First-principles data

crystal & symmetry & system & method & remark & result \\
\hline
AlAs & F-43m & slip by 1/2[1-10] on the (111) plane, shuffle-set slip, ε$_{zz}$ = −3% (z along the slip-plane normal), with the work term for the corresponding constant stress & LDA on r²SCAN geometries & not checked against measurements & unstable stacking energy, atoms relaxed laterally as well as along the fault normal 876 mJ/m² \\
Hf & P63/mmc & slip by 1/3[-12-10] on (10-10), under 2% tensile biaxial strain in the plane & LDA on r²SCAN geometries & not checked against measurements & unstable stacking energy, atoms relaxed laterally as well as along the fault normal 413 mJ/m² \\
AlN & P6$_3$mc & slip by 1/3[2-1-10] on the (0001) plane, slip between the widely spaced atomic planes (shuffle) & PBEsol on r²SCAN geometries & not checked against measurements & unstable stacking energy, atoms relaxed only perpendicular to the fault plane 2575 mJ/m² \\
SiC & P6$_3$mc & slip by 1/3[2-1-10] on the (0001) plane, 4H polytype, slip on the shuffle plane, 3% out-of-plane tension, enthalpy at the corresponding fixed normal stress & LDA on r²SCAN geometries & not checked against measurements & unstable stacking energy, atoms relaxed laterally as well as along the fault normal 3610 mJ/m² \\
BN & F-43m & slip by 1/6[11-2] on (111), in the glide set, under 2% compressive biaxial strain in the plane & PBEsol on r²SCAN geometries & not checked against measurements & unstable stacking energy, atoms relaxed only perpendicular to the fault plane 4139 mJ/m²; generalized stacking fault energy (GSFE) at the end of the slip path, relaxed only normal to the fault plane 121 mJ/m² \\
NiSi$_2$ & Fm-3m & slip by 1/2[110] on the (001) plane, d = 1.35 Å between the atomic planes on either side of the cut & r2SCAN meta-GGA & not checked against measurements & unstable stacking energy, atoms relaxed only perpendicular to the fault plane 1911 mJ/m²; position of the unstable stacking fault as a fraction of the slip vector (normal relaxation only) 0.5; ideal shear strength (atoms relaxed only normal to the slip plane) 18.65 GPa \\
CuBe & Pm-3m & slip on (110) with slip vector [001] & LDA on r²SCAN geometries & not checked against measurements & unstable stacking energy, atoms relaxed only perpendicular to the fault plane 1279 mJ/m² \\
Ti2AlC & P63/mmc & slip by 1/3[2-1-10] on (01-10), between atomic planes 0.88 Å apart & LDA on r²SCAN geometries & not checked against measurements & unstable stacking energy, atoms relaxed only perpendicular to the fault plane 2832 mJ/m² \\
ZnS & F-43m & slip by 1/6[11-2] on the (111) plane, glide-set plane, compressed 3% along the slip-plane normal, with the work term of that constant normal stress included in the energy & r2SCAN meta-GGA & not checked against measurements & unstable stacking energy, atoms relaxed only perpendicular to the fault plane 896 mJ/m²; position of the unstable stacking fault as a fraction of the slip vector (normal relaxation only) 0.5; ideal shear strength (atoms relaxed only normal to the slip plane) 13.52 GPa; generalized stacking fault energy (GSFE) at the end of the slip path, relaxed only normal to the fault plane 22.0 mJ/m² \\
HfB$_2$ & P6/mmm & slip on (11-20) with slip vector [0001], d = 1.57 Å between the atomic planes on either side of the cut & PBEsol on r²SCAN geometries & not checked against measurements & unstable stacking energy, atoms relaxed laterally as well as along the fault normal 3701 mJ/m² \\
GaAs & F-43m & slip by 1/6[11-2] on the (111) plane, cut through the narrowly spaced double layer, i.e. the glide set & LDA on r²SCAN geometries & not checked against measurements & unstable stacking energy, atoms relaxed only perpendicular to the fault plane 1358 mJ/m²; generalized stacking fault energy (GSFE) at the end of the slip path, relaxed only normal to the fault plane 50.9 mJ/m² \\
HfSi$_2$ & Cmcm & slip on (010) with slip vector [001], interplanar spacing at the slip plane 1.55 Å, lattice parameters c < a < b & PBEsol on r²SCAN geometries & not checked against measurements & unstable stacking energy, atoms relaxed only perpendicular to the fault plane 2220 mJ/m² \\
HfC & Fm-3m & slip by 1/6[-1-12] on (111) & LDA on r²SCAN geometries & not checked against measurements; the energy rises all the way to the end & unstable stacking energy, atoms relaxed only perpendicular to the fault plane 3011 mJ/m² \\
ZnO & P6$_3$mc & slip by 1/3[1-100] on the (0001) plane, glide set, biaxially stretched by 2% parallel to the slip plane & LDA on r²SCAN geometries & not checked against measurements & unstable stacking energy, atoms relaxed only perpendicular to the fault plane 995 mJ/m²; generalized stacking fault energy (GSFE) at the end of the slip path, relaxed only normal to the fault plane 80.4 mJ/m² \\
BP & F-43m & slip by 1/2[1-10] on (111), in the glide set & LDA on r²SCAN geometries & not checked against measurements & unstable stacking energy, atoms relaxed laterally as well as along the fault normal 2837 mJ/m² \\
CdS & P63mc & slip by 1/3[-12-10] on (10-10), between atomic planes 2.40 Å apart & HSE06 on r²SCAN geometries & not checked against measurements & unstable stacking energy, atoms relaxed laterally as well as along the fault normal 588 mJ/m² \\
InP & P6$_3$mc & slip by 1/3[2-1-10] on the (0001) plane, slip between the widely spaced atomic planes (shuffle) & r2SCAN meta-GGA & not checked against measurements & unstable stacking energy, atoms relaxed laterally as well as along the fault normal 938 mJ/m²; normalized displacement at the GSFE curve maximum, with sideways relaxation also allowed 0.5 \\
Cu3Pd & Pm-3m & slip by 1/6[11-2] on (111), between atomic planes 2.12 Å apart & PBEsol on r²SCAN geometries & not checked against measurements & unstable stacking energy, atoms relaxed only perpendicular to the fault plane 196 mJ/m²; generalized stacking fault energy (GSFE) at the end of the slip path, relaxed only normal to the fault plane 128 mJ/m² \\
ZnTe & F-43m & slip by 1/2[1-10] on (111), in the shuffle set & HSE06 on r²SCAN geometries & not checked against measurements & unstable stacking energy, atoms relaxed only perpendicular to the fault plane 746 mJ/m² \\
BAs & F-43m & slip by 1/6[11-2] on the (111) plane, glide set, ε$_⊥$ = +3% (tension positive), work against the corresponding fixed normal stress included & LDA on r²SCAN geometries & not checked against measurements & unstable stacking energy, atoms relaxed only perpendicular to the fault plane 2265 mJ/m²; generalized stacking fault energy (GSFE) at the end of the slip path, relaxed only normal to the fault plane -8.1 mJ/m² \\
V & Im-3m & slip on (100) with slip vector [001] & LDA on r²SCAN geometries & not checked against measurements & unstable stacking energy, atoms relaxed only perpendicular to the fault plane 2166 mJ/m² \\
C & Fd-3m & slip by 1/2[1-10] on the (111) plane, shuffle-set slip, ε$_{zz}$ = −3% (z along the slip-plane normal), with the work term for the corresponding constant stress & HSE06 on r²SCAN geometries & not checked against measurements & unstable stacking energy, atoms relaxed laterally as well as along the fault normal 11348 mJ/m² \\
Ru & P63/mmc & slip by 1/3[-12-10] on (10-11) & LDA on r²SCAN geometries & not checked against measurements & unstable stacking energy, atoms relaxed only perpendicular to the fault plane 1847 mJ/m² \\
InN & P6$_3$mc & slip by 1/3[-12-10] on the (10-10) plane, interplanar spacing at the slip plane 2.04 Å, 2% biaxial compressive strain in the slip plane & r2SCAN meta-GGA & not checked against measurements & unstable stacking energy, atoms relaxed only perpendicular to the fault plane 1290 mJ/m²; position of the unstable stacking fault as a fraction of the slip vector (normal relaxation only) 0.5; ideal shear strength (atoms relaxed only normal to the slip plane) 12.19 GPa \\